Within DFT-PBEsol, ordered CaGa₀.₅Al₀.₅ [Cmcm, orthorhombic] is found to have a lowest optical phonon at the zone centre (negative if imaginary) of 96.92 cm⁻¹, an electron-phonon coupling constant λ of 0.473 and an electrons' mean free path at 300 K of 5.183 nm. Within DFT-r2SCAN, NiRuNb₂ [P4/mmm, tetragonal] (at the lattice parameters of W₂RuNi) is found to have a lowest optical phonon at the zone centre (negative if imaginary) of 130.8 cm⁻¹. PdPt₂Co [P4/mmm, tetragonal] was studied in DFT-HSE06, where its lowest optical phonon at the zone centre (negative if imaginary) equals 69.84 cm⁻¹. Within MACE-MPA-0 (machine-learned potential), CoRuSrAs₂ [I4̄m2, tetragonal] is found to have a lowest optical phonon at the zone centre (negative if imaginary) of 95.40 cm⁻¹.